Computed values

Calculations on MgV₄O₁₀ (space group Amm2, No. 38) with hybrid DFT (HSE06) yield a volume of 13.5 Å³/atom.